Simulation summary

TaN (space group P-6m2), (10-11) surface, WC-type structure, 17.2 Å slab, relaxed in the 1×1 cell, cut between atomic planes 1.59 Å apart, with Ta outermost on one side and N on the other, on the side cut with N outermost, for the Ta atom 0.26 Å below the outermost atom by r2SCAN (remark: r2SCAN probably overstates the clean faces' magnetism) => outward displacement from the ideal bulk position -0.02 angstrom, displacement parallel to the surface from the ideal bulk site 0.07 angstrom, QTAIM atomic charge 1.73 e, minimum Ta-N distance 2.072 angstrom, local magnetic moment 0.00 Bohr magnetons
cubic BP(110) surface (space group F$\bar{4}$3m), 19.2 Å slab, relaxed in the 1×1 cell, cut between atomic planes 1.60 Å apart, with B and P outermost on both sides, for the P atom 1.73 Å below the outermost atom by r2SCAN => outward displacement from the ideal bulk position 0.00 angstrom, displacement parallel to the surface from the ideal bulk site 0.02 angstrom, QTAIM atomic charge -0.66 e, minimum P-B distance 1.89 angstrom
hexagonal HfB$_2$(10$\bar{1}$0) surface (space group P6/mmm), AlB2-type structure, 16.3 Å slab, relaxed in the 1×1 cell, cut between atomic planes 0.91 Å apart, with Hf outermost on one side and B on the other, on the side cut with Hf outermost, for the B atom 1.72 Å below the outermost atom by r2SCAN (remark: r2SCAN probably overstates the clean faces' magnetism) => outward displacement from the ideal bulk position 0.02 angstrom, displacement parallel to the surface from the ideal bulk site 0.00 angstrom, QTAIM atomic charge -0.87 e, shortest B-B interatomic distance 1.811 angstrom
Al2O3 (space group R-3c), (10-14) surface, corundum-type structure, 17.8 Å slab, relaxed in the 1×1 cell, a cut that shares one atomic plane's atoms between the two sides, with O outermost on both sides, for the outermost O atom by r2SCAN => outward displacement from the ideal bulk position 0.00 angstrom, displacement parallel to the surface from the ideal bulk site 0.12 angstrom, QTAIM atomic charge -1.60 e, minimum O-Al distance 1.722 angstrom
orthorhombic IrSi(001) surface (space group Pnma), MnP-type structure, axes b < a < c, 18.8 Å slab, relaxed in the 1×1 cell, cut between atomic planes 0.79 Å apart, with Si outermost on both sides, for the Ir atom 0.80 Å below the outermost atom by r2SCAN (remark: r2SCAN probably overstates the clean faces' magnetism) => outward displacement from the ideal bulk position -0.10 angstrom, displacement parallel to the surface from the ideal bulk site 0.02 angstrom, QTAIM atomic charge -1.54 e, minimum Ir-Si distance 2.371 angstrom
cubic Cu$_3$Au(111) surface (space group Pm$\bar{3}$m), L12 structure, 17.2 Å slab, relaxed in the 1×1 cell, cut between atomic planes 2.16 Å apart, with Cu and Au outermost on both sides, for the Au atom 2.23 Å below the outermost atom by r2SCAN => outward displacement from the ideal bulk position -0.03 angstrom, displacement parallel to the surface from the ideal bulk site 0.00 angstrom, QTAIM atomic charge -0.55 e, minimum Au-Cu distance 2.623 angstrom
cubic W (space group Im$\bar{3}$m), kink in a step parallel to the [1$\bar{1}$1] direction on the (110) facet, unreconstructed, from the vicinal (17 14 -5) surface with kinks 11.8 Å apart and terraces 9.2 Å wide, for the W atom with 13 neighbours within 3.28 Å by PBEsol => displacement Δz from the ideal bulk site along the outward normal of the vicinal surface 0.08 angstrom, average change from bulk in the lengths of bonds to neighboring atoms -0.3 %, ε$_d$ − E$_F$ (occupied states only) -2.78 eV
MoSi$_2$, [1$\bar{1}$0] step on the (110) surface, C11b structure, unreconstructed, one layer high, from the vicinal (3 3 -2) surface with terraces 11.7 Å wide, second lowest-energy edge termination in PBEsol at midway chemical potentials, whose least coordinated atom is Si with 5 neighbours, stoichiometric, mean over the Si atoms with 8 neighbours within 3.13 Å by PBEsol => displacement Δz from the ideal bulk site along the outward normal of the vicinal surface -0.04 angstrom, average change from bulk in the lengths of bonds to neighboring atoms -0.5 %
TiN (space group Fm-3m), open step along [11-2] on the Ti-ended (111) surface, unreconstructed, one layer high, from the vicinal (153) surface with terraces 4.5 Å wide, lowest-energy edge termination in PBEsol at midway chemical potentials, whose least coordinated atom is Ti with 3 neighbours, with 1 more N atom per period than the crystal and its terraces would have, for the Ti atom with 5 neighbours within 2.53 Å by PBEsol => displacement Δz from the ideal bulk site along the outward normal of the vicinal surface -0.07 angstrom, average change from bulk in the lengths of bonds to neighboring atoms -1.0 %, ε$_d$ − E$_F$ (occupied states only) -3.29 eV
cubic ZrN(111) surface (space group Fm$\bar{3}$m), 15.9 Å slab, relaxed in the 1×1 cell, cut between atomic planes 1.32 Å apart, with N outermost on one side and Zr on the other, on the side cut with Zr outermost, for the outermost Zr atom by r2SCAN (remark: r2SCAN probably overstates the clean faces' magnetism) => outward displacement from the ideal bulk position -0.04 angstrom, displacement parallel to the surface from the ideal bulk site 0.00 angstrom, QTAIM atomic charge 0.99 e, minimum Zr-N distance 2.268 angstrom, local magnetic moment 0.26 Bohr magnetons
cubic KTaO$_3$(100) surface (space group Pm$\bar{3}$m), cubic perovskite structure, 16.0 Å slab, relaxed in the 1×1 cell, cut between atomic planes 2.00 Å apart, with K and O outermost on one side and Ta and O on the other, on the side cut with K and O outermost, for the O atom 0.17 Å below the outermost atom by r2SCAN (remark: may depend on the slab's thickness) => outward displacement from the ideal bulk position -0.01 angstrom, displacement parallel to the surface from the ideal bulk site 0.00 angstrom, QTAIM atomic charge -1.22 e, minimum O-Ta distance 1.831 angstrom
cubic Al (space group Fm$\bar{3}$m), kink in the close-packed type-B ledge, whose riser is a triangular microfacet, on the (111) surface, unreconstructed, from the vicinal (17 19 9) surface with kinks 12.8 Å apart and terraces 8.2 Å wide, mean over the Al atoms with 9 neighbours within 3.41 Å by PBEsol => displacement Δz from the ideal bulk site along the outward normal of the vicinal surface 0.00 angstrom, average change from bulk in the lengths of bonds to neighboring atoms -0.7 %
cubic Co (space group Fm$\bar{3}$m), kink in the {100}-microfaceted close-packed step (A step) on the (111) surface, unreconstructed, from the vicinal (659) surface with kinks 8.6 Å apart and terraces 8.1 Å wide, mean over the Co atoms with 7 neighbours within 2.94 Å by PBEsol => displacement Δz from the ideal bulk site along the outward normal of the vicinal surface -0.11 angstrom, average change from bulk in the lengths of bonds to neighboring atoms -2.0 %, ε$_d$ − E$_F$ (occupied states only) -2.02 eV, local magnetic moment 1.81 Bohr magnetons
cubic Ir (space group Fm$\bar{3}$m), kink in the {100}-microfaceted close-packed step (A step) on the (111) surface, unreconstructed, from the vicinal (659) surface with kinks 9.5 Å apart and terraces 8.9 Å wide, mean over the Ir atoms with 7 neighbours within 3.25 Å by PBEsol => displacement Δz from the ideal bulk site along the outward normal of the vicinal surface -0.15 angstrom, average change from bulk in the lengths of bonds to neighboring atoms -2.4 %, ε$_d$ − E$_F$ (occupied states only) -2.89 eV